Rh2Si [Pnma, #62] (ideal stoichiometry) was studied in PBEsol + transition-state theory with r²SCAN vibrations (remark: the same calculation in r2SCAN missed its lab check on diffusion in compounds; a lower path may exist), where its Arrhenius activation energy of the c-axis mass-transport diffusion coefficient of Rh (not the tracer coefficient) at 300 °C equals 3.21 eV, its log₁₀ of the c-axis Rh diffusivity for net mass transport (not the tracer diffusivity) in cm²/s at 100 °C equals -44.0, its log₁₀ of the c-axis Rh diffusivity for net mass transport (not the tracer diffusivity) in cm²/s at 300 °C equals -28.8 and its log₁₀ of the c-axis Rh diffusivity for net mass transport (not the tracer diffusivity) in cm²/s at 400 °C equals -24.7. Within ωB97M-V/SMD//B3LYP-D4 with no outer waters and a literature proton hydration energy, the aqueous half-reaction [SnF(OH)3(H2O)2] + 2 e⁻ ⇌ [SnF(OH)3]²⁻ + 2 H2O (remark: this method missed its lab check; the method's mean absolute error on like measurements is 0.49 V) is found to have a standard reduction potential on the SHE scale of -0.49 V. rutile-structured TiO2 with 2 scandium substituted for titanium and 1 missing oxygen atom per 8 formula units (fully strained (110) epilayer on SnO2, lowest-energy configuration sampled, SG Cm) was studied in r²SCAN+rVV10 (remark: not checked against measurements; for one orientation of the dopants), where its strain energy E_strain relative to the zero-stress cell equals 120.7 meV per formula unit, its in-plane stress (σxx + σyy)/2 (tensile positive) equals 13.6 GPa, its in-plane film strain due to the basal lattice mismatch (positive if tensile) equals 2.37 % and its in-plane film strain due to the mismatch in c (positive if tensile) equals 4.79 %. Within DFT (r2SCAN), an O atom (bonded to 1 In and 2 Ga; 3.87 Å from the defect) at interstitial H (charge -1; as H on metal; nearest metals Ga at 1.7 Å, Ga at 2.0 Å, Zn at 2.9 Å, Ga at 2.9 Å and Ga at 3.4 Å) in amorphous InGaZnO4 of low density (5.53 g/cm³) (remark: such values missed their lab check; a learned potential made the glass; usually not the lowest form at this charge; includes a lasting rearrangement of the glass; the sign means little, as η is near 1) is found to have a NQCC C_Q for ¹⁷O of -3.69 MHz and an electric field gradient asymmetry parameter of 0.92. Within DFT (r2SCAN), TaNi3 [Pmmn] (r2SCAN structure, axes a < c < b) is found to have a mean Fermi velocity vF of 3.53 ×10⁵ m/s. The reaction C7H18NO2Si* + H* → C3H9N + C4H10O2Si* at a full inhibitor layer of (3-aminopropyl)triethoxysilane (bound by APTES + H* → SiC7H18NO2* + C2H6O; 1.4 per nm²) on OH-terminated amorphous SiO2 (4.1 OH nm⁻²) (1.45 nm² of surface per supercell) was studied in HSE06-D3(BJ)//r²SCAN+rVV10 (remark: r2SCAN+rVV10 missed its lab check on layers' densities and losses; a higher saddle may lie on the way; one patch of a glass that a learned potential made; the saddle covers only part of the step; the slab has a lower form), where its activation energy Ea equals 2.63 eV. a regular Si-N bond near the interface of Si2N2O on Si(001) (2.2 Å into the amorphous Si2N2O from interface 1, total charge 0, reaction: Si-N + HF → Si-F + H-N) was studied in hybrid DFT (HSE06) (remark: one path at one site in one model; the bonds that change differ from those named; may include a change elsewhere in the stack; more than one step, with one saddle converged; not checked against measurements), where its Ea (forward) equals 0.57 eV and its reverse reaction barrier equals 2.42 eV. Within r²SCAN+rVV10, a titanium dopant on a germanium site in cristobalite-like germanium(IV) selenide [I-42d, #122] is found to have a Bader charge of the Ti atom in charge state 0 of 1.68 e, a Bader charge of the Ti atom in charge state -1 of 1.57 e and a Bader charge of the Ti atom in charge state -2 of 1.68 e. Within PBEsol + Boltzmann transport with a constant mean free path, Ta3AlC2 [P63/mmc] (r2SCAN structure) (remark: the same calculation in r2SCAN missed its lab check) is found to have an apparent carrier concentration from the magnitude of the mean Hall coefficient at 295 K of 0.379 ×10²² cm⁻³ and a ratio of Hall mobility to mean free path (in nm) at 295 K of 2.28 cm²/(V s). Within rev-vdW-DF2 on r²SCAN+rVV10 geometries, single Ta atom on freestanding pristine hexagonal bilayer SiO2 (remark: not checked against measurements; a lower path may be missing; a trap on the path costs more to leave; assumes that the spin changes freely) is found to have a barrier to cross the sheet from its landing position of 0.93 eV. antipolar orthorhombic (Pbca) HfO2 with Te on 6.25% of the cation sites (stress-free, one quasi-random Hf30Te2O64 cell) was studied in r²SCAN+rVV10 (remark: not checked against measurements), where its shortest edge length of the pseudo-cubic unit cell equals 5.011 Å, its middle pseudocubic lattice parameter equals 5.069 Å and its pseudocubic long-axis length equals 5.236 Å. Within binary-encounter-Bethe (BEB) theory on Hartree-Fock orbitals with an ωB97M-V threshold, gaseous BH(CO) (name: carbonylhydridoboron) (remark: not checked against measurements) is found to have an electron collisional ionisation rate coefficient in a Maxwellian plasma with kT_e = 2 eV of 1.7e-16 m³/s, an electron collisional ionisation rate coefficient in a Maxwellian plasma with kT_e = 3 eV of 1.2e-15 m³/s, an electron collisional ionisation rate coefficient in a Maxwellian plasma with kT_e = 5 eV of 6.8e-15 m³/s and an electron collisional ionisation rate coefficient in a Maxwellian plasma with kT_e = 10 eV of 3.4e-14 m³/s. gaseous HfCl4(CO) (name: carbonyltetrachlorohafnium) was studied in binary-encounter-Bethe (BEB) theory on Hartree-Fock orbitals with an ωB97M-V threshold (remark: not checked against measurements; Hartree-Fock's electronic state may differ from DFT's), where its total ionisation cross section σ_ion for 12 eV electrons equals 0.0843 Å², its total ionisation cross section σ_ion for 15 eV electrons equals 1.53 Å², its total ionisation cross section σ_ion for 20 eV electrons equals 5.78 Å², its total ionisation cross section σ_ion for 30 eV electrons equals 11.6 Å², its total ionisation cross section σ_ion for 50 eV electrons equals 16.5 Å² and its total ionisation cross section σ_ion for 70 eV electrons equals 17.6 Å². Interstitial fluorine next to a fluorine dopant on an oxygen site in monoclinic hafnium dioxide (charge -1, spin 1/2, on the O site with 3 Hf at a mean 2.08 Å, about C1 symmetry, nucleus: F with 3 Hf at 2.19 to 2.65 Å, 1 F at 2.23 Å and 3 O at 2.35 to 2.47 Å, part of the defect, 2.65 Å from the atom with the most spin) was studied in PBEsol on HSE06 geometries (remark: in a test radical the isotropic part was over 25% off the all-electron value), where its ¹⁹F isotropic hfc constant equals 28.9 MHz and its anisotropic ¹⁹F hyperfine constant b (A∥ = a + 2b) equals 2.42 MHz. Within HSE06 (partly with r²SCAN force constants) + T-matrix and Boltzmann transport, a ruthenium dopant on a boron site in c-boron nitride (charge state +1, free-carrier scattering neglected, defect concentration 1 × 10²⁰ cm⁻³, T = 300 K, RTA) (remark: the same calculation in r2SCAN missed its lab check on dopants that give free carriers; the defect's scattering is probably a little low; from a small supercell, whose images affect the defect strongly) is found to have a frequency below which phonons carry 50% of the heat of 12 THz and a phonon mean free path Λ corresponding to a normalized cumulative thermal conductivity of 50% of 110 nm. Within PBE0-D3(BJ)//ωB97X-D3(BJ), the gas-phase ion-pair formation e⁻ + GaCl2(NH3) → GaCl(NH3)⁺ + Cl⁻ + e⁻ (remark: not checked against measurements) is found to have a thermochemical threshold at 0 K of 7.11 eV.